First-principles data

r²SCAN gives Zr15WO9N16 (R3, rhombohedral) a formation energy of -2.31 eV/atom.
r²SCAN gives Ti3SiB4 (P-6m2, hexagonal) a formation energy of -0.97 eV/atom.
r²SCAN predicts that NbRuBe (Pmma, orthorhombic) has a formation energy of -0.46 eV/atom.
HSE06 predicts that Zn3WN4 (I-42m) has a formation energy of -0.28 eV/atom.